Calculated properties

1. amorphous InGaZnO4 of low density (5.53 g/cm³), mean spectrum of 8 random O atoms, defect-free, quenched sample 4, 1 eV broadening, energy scale calibrated to ZnO's measured peak: r2SCAN with a full core hole (remark: not checked against measurements; a learned potential made the glass) O K-edge XANES peak height (absolute cross section, peak 1 of 2) 0.90 Mb, maximum cross-section σ_max of O K-edge absorption peak 2 of 2 0.82 Mb
2. 19.1° [111] asymmetric tilt grain boundary (-1 5 -4)/(-1 2 -1) in fcc Rh: r²SCAN excess volume per unit interface area 0.33 Å, shortest Rh–Rh interatomic distance 2.39 Å
3. wurtzite-structure AlN containing 16.7 at.% calcium and 16.7 at.% zirconium relative to total cations, (0001) film, 0% epitaxial strain, one Al32Ca8Zr8N48 SQS supercell: GGA-PBEsol (remark: not checked against measurements) lattice parameter a 3.310 Å, lattice constant c 5.136 Å
4. TiO2:Ga (rutile, 2 Ga_Ti + 1 V_O in 8 f.u.), film orientation: (110), in-plane lattice: clamped to RuO2, space group: P1, configuration: lowest in energy found: GGA-PBEsol (remark: not checked against measurements; for one orientation of the dopants) lowest zone-center optical phonon frequency of the 23-atom cell without LO-TO splitting 75 cm^-1, Gamma-point frequency of the top optical branch (23-atom cell, nonanalytic term omitted) 820 cm^-1